{"formula": "quartz (silicon dioxide)", "sg": "P3221, no. 154", "case": "magnesium-nitrogen pair (MgSi–NO), charge -1, spin 1, about C1 symmetry, nucleus: O with 1 Si at 1.56 Å and 1 Mg at 1.86 Å, 2.91 Å from the atom with the most spin", "xc": "hybrid DFT (HSE06)", "site-projected net spin of p character (PAW sphere) [electrons]": 0.015}